First-principles data

Calculations on Ga3AlP3Sb [No. 38] with PET-MAD-S 1.6 (machine-learned potential) yield a formation enthalpy of -0.4 eV/atom. In experiments on MgO (Fm-3m), the formation enthalpy is -601.5 kJ/mol (298.15 K). Calculations on MgO [No. 166] with DFT (PBE) yield a formation enthalpy of -2.7 eV/atom. With DFT (PBEsol), we obtain for InGaAlP3 [No. 156] a formation enthalpy of -0.4 eV/atom. Calculations on Ti3Nb2N5 [No. 166] with DFT (PBE) yield a formation enthalpy of -1.4 eV/atom. With TPSS, we obtain for NbSiC2 [P3m1] (remark: doubtful: it includes the strain energy of another functional's geometry) a formation enthalpy of 0.0 eV/atom. Calculations on TiPd2NiSi4 [No. 6] with DFT-LDA (remark: doubtful: it includes the strain energy of another functional's geometry) yield a formation enthalpy of -0.5 eV/atom. Calculations on HfSiC2 [P-6m2] with DFT (r2SCAN) (remark: doubtful: it includes the strain energy of another functional's geometry) yield a formation enthalpy of 0.3 eV/atom. Calculations on As4S3Te3 [No. 71] with DFT-LDA yield a formation enthalpy of 0.1 eV/atom.